Task: estimate the LDA result for the neutral point defect V_N in Sc3MgN (Pm-3m, no. 221) (relative to the pure elements, supercell of 35 atoms) (remark: doubtful: it includes the strain energy of another functional's geometry).
Answer: defect formation energy 4.89 eV

Q: What does r²SCAN give for SnBa4GeP4 (P2_1, no. 4)?
A: The mixing energy relative to Ba2GeP2 and Ba2SnP2 in the P21/c structure is 7.123 meV atom⁻¹.

Q: What does HSE06 give for the point defect Pb_Ag in AgBa2O3 (Immm, no. 71) (11.1% Pb doping)?
A: The density of states within about 0.4 eV of the Fermi energy is 0.062 states/eV per atom.

Q: What does HSE06 give for the (110) surface of CaNbO4 (P-1) (3.7 Å film)?
A: The computed bandgap is 4.46 eV.

Q: What does rVV10 give for an isolated sheet of Ga6Te5Se (Cm, no. 8) (2 ML)?
A: The cleaving energy is 0.36 J/m2.

Q: What does WC give for the (001) surface of PBr5 (Pbcm) (8.4 Å film)?
A: The CBM depth below vacuum is 3.99 eV.

Task: estimate the HSE06 result for the neutral point defect V_Cu (6-fold site) in Cu6YGe2 (P4/mmm, no. 123) (relative to the pure elements, supercell of 36 atoms) (remark: doubtful: it includes the strain energy of another functional's geometry).
Answer: defect formation energy 0.75 eV

Q: What does PET-OMAD-S (machine-learned potential) give for Ga2InAg3Se6 (C2/m, no. 12)?
A: The transverse acoustic velocity vT in polycrystalline form is 1.770 km/s and the elastic Debye temperature θD is 217.3 K.

Q: What does PBEsol give for CoFeSi (P-62m, no. 189)?
A: The lowest Γ-point phonon frequency excluding acoustic modes (imaginary reported as negative) is 157.7 cm⁻¹.

Q: What does HSE06 give for a (001)-oriented surface of SnNb (Cmcm, no. 63) (t_film = 17.7 Å)?
A: The computed bandgap is 0.00 eV.

Task: estimate the HISS result for a (110)-oriented surface of PdRb2F3Br (Amm2, no. 38) (t_film = 3.6 Å) (remark: doubtful: it includes the strain energy of another functional's geometry).
Answer: surface formation energy 0.11 J/m2

Q: What does PET-OMat-S (machine-learned potential) give for Al2In6N4As3P (Cm, no. 8)?
A: The formation enthalpy is -0.07 eV atom⁻¹.

Q: What does HSEsol give for a (100)-oriented surface of PtY5S4 (I4/mmm, no. 139) (t_film = 7.8 Å)?
A: The vacuum work function is 3.03 eV.

Task: estimate the r²SCAN result for a (10-10)-oriented surface of AlAgY (P-62m, no. 189) (t_film = 6.2 Å) (remark: doubtful).
Answer: density of states within about 0.2 eV of the Fermi energy 0.779 states/eV per atom

Q: What does MACE-MPA-0+D3(BJ) (machine-learned potential) give for In2S2Se (R-3m) (remark: without LO-TO splitting)?
A: The maximum zone-center phonon frequency (no LO-TO splitting) is 276 cm⁻¹.

Task: estimate the PBEsol+DMFT result for a (110)-oriented surface of NiInSb (F-43m, no. 216) (t_film = 4.4 Å).
Answer: maximum long-time d-shell magnetic moment in the paramagnetic phase 0.075 μ_B, largest instantaneous d-shell moment m_inst 0.959 μ_B and quasiparticle mass enhancement 1.249

Q: What does HSEsol give for a (001)-oriented surface of α-gallium dibromide (Pnna, no. 52) (t_film = 15.0 Å)?
A: The CBM depth below vacuum is 3.24 eV.

Task: estimate the r2SCAN+rVV10 result for the neutral point defect Ti_Zn in Zn2Pd3Ti (P4/mmm, no. 123) (24 atoms/cell).
Answer: density of states within about 0.4 eV of the Fermi energy 0.511 states/eV per atom, spin polarisation in the vicinity of the Fermi level 17.63 %, total spin moment per cell 3.504 μ_B and highest spin moment of any atom 0.775 μ_B

Q: What does r²SCAN give for the point defect Re_Pt in CoPtO2 delafossite (sublattice concentration 1/7)?
A: The lattice constant a is 2.820 angstrom, the lattice constant c is 17.86 angstrom, the doped-site bond distance d_avg, averaged over the 2 nearest neighbours is 1.985 angstrom and the volume change per atom is 0.209 %.

Task: estimate the r²SCAN result for a (11-20)-oriented surface of CaSrNCl (R3m, no. 160) (t_film = 7.5 Å).
Answer: CBM depth below vacuum 1.31 eV

Task: estimate the SOGGA11 result for the point defect Bi_Se (next to 3 Cd and 1 Zn) in Zn5Cd3S5Se3 (Pm, no. 6) (sublattice concentration 1/6) (remark: doubtful).
Answer: total spin moment per cell 0.001 μ_B and highest spin moment of any atom 0.000 μ_B

Task: estimate the r²SCAN result for a (001)-oriented surface of PdSr2 (Pnma, no. 62) (t_film = 14.5 Å).
Answer: density of states within about 0.4 eV of the Fermi energy 0.564 states/eV per atom

Q: What does r²SCAN give for a (110)-oriented surface of RhSc4Mg3 (P4/mmm, no. 123) (t_film = 4.6 Å)?
A: The density of states within about 0.2 eV of the Fermi energy is 0.904 states/eV per atom and the highest spin moment of any atom is 0.033 μ_B.

Q: What does PBEsol give for a (110)-oriented surface of inverse Heusler CoFe2Ge (t_film = 6.0 Å)?
A: The net magnetization is 1.43 μB per atom.